Task: estimate the DFT-PBE result for BaTaS3 (#194) (remark: doubtful: it includes the strain energy of another functional's geometry).
Answer: formation energy -1.5 eV/atom

Task: estimate the PET-OMat-S (machine-learned potential) result for enargite Cu3AsS4.
Answer: formation energy -0.2 eV/atom
Experiment gives Cu3AsS4 (Pmn21) a formation enthalpy of -179 kJ/mol, or -0.2319 eV/atom (enargite, 298.15 K).

Task: estimate the PET-MAD-S 1.6 (machine-learned potential) result for Ti2WMoS8 (#25) (remark: doubtful: it includes the strain energy of another functional's geometry).
Answer: formation energy -1.1 eV/atom

Q: What does MACE-MPA-0 (machine-learned potential) give for NiAl3 (nickel trialuminide) (#166)?
A: The formation energy is -0.2 eV/atom.
As measured, NiAl3 (orthorhombic, Pnma) has a formation enthalpy of -150.6 kJ/mol (298 K).

Task: estimate the DFT-PBEsol result for KBiO3 (R-3) (remark: doubtful: it includes the strain energy of another functional's geometry).
Answer: formation energy -1.2 eV/atom

Q: What does PBE+D3(BJ) give for a 2D sheet of Re3Se4Cl (#2) (1L nanosheet)?
A: The formation energy is -0.4 eV/atom.

Q: What does DFT-PBEsol give for AlVC2 (P63mc)?
A: The formation energy is 0.2 eV/atom.

Task: estimate the DFT (LDA) result for Li2PtF6 (P42/mnm).
Answer: formation energy -2.4 eV/atom

Q: What does r2SCAN+rVV10 give for GeSb2SeTe3 (#160) (remark: doubtful: it includes the strain energy of another functional's geometry)?
A: The formation energy is -0.1 eV/atom.

Task: estimate the WC result for B3C6P2N (#1) (remark: doubtful: it includes the strain energy of another functional's geometry).
Answer: formation energy 0.1 eV/atom

Task: estimate the DFT-r2SCAN result for SrCaZnN2 (#63) (remark: doubtful: it includes the strain energy of another functional's geometry).
Answer: formation energy -0.8 eV/atom

Q: What does DFT-PBEsol give for Si3Ge2C7 (#8)?
A: The formation energy is 0.6 eV/atom.

Q: What does DFT-PBEsol give for CuRh2O4 (#227)?
A: The formation energy is -0.7 eV/atom.

Q: What does DFT-PBEsol give for InGaAlP3 (#44) (remark: doubtful: it includes the strain energy of another functional's geometry)?
A: The formation energy is -0.4 eV/atom.

Q: What does PET-OMat-S (machine-learned potential) give for MgCdTe2 (P3m1)?
A: The formation energy is -0.7 eV/atom.

Task: estimate the DFT-PBE result for Hf4S5Se2Te (#8).
Answer: formation energy -1.4 eV/atom